{"compound": "m-ZrO2", "system": "Y-Mg pair (YZr–MgZr), charge 0, spin 1/2, about C1 symmetry, nucleus: Zr with 7 O at 2.06 to 2.32 Å, 2.32 Å from the atom with the most spin", "method": "HSE06", "remark": "the isotropic part is numerically unsure by about 3 MHz; the isotropic part lacks core polarization", "⁹¹Zr principal hyperfine coupling constant of smallest magnitude [MHz]": 2.73, "⁹¹Zr hyperfine interaction tensor eigenvalue of second-largest magnitude [MHz]": 4.24, "largest-magnitude principal value of the ⁹¹Zr hyperfine tensor [MHz]": 4.52}